{"compound": "nitrogen vacancy with an added fluorine atom near the interface of Al2O3 deposited on GaN(0001)", "system": "at a depth of 6.2 Å in GaN, measured from interface 2 between its N face (000-1) and Al2O3", "method": "HISS", "remark": "one site in one model; shallow levels aren't counted", "equilibrium trap charge state with the Fermi level at E_v of GaN [e]": 2, "stable charge state at the CBM of GaN [e]": 0.00}
{"compound": "Ga dangling bond (backed by three N) after Cl addition, near the interface of SiO2 on the polar faces of GaN", "system": "at a depth of 0.6 Å in GaN, measured from interface 1 between its Ga face (0001) and SiO2", "method": "HISS", "remark": "one site in one model; shallow levels aren't counted; a lower structure may be missing; the passivant also bonds to other atoms; the passivant doesn't stay bonded at the defect; the defect moves or rebonds away from this site", "equilibrium trap charge state with the Fermi level at E_v of GaN [e]": 2, "stable charge state at the CBM of GaN [e]": -1}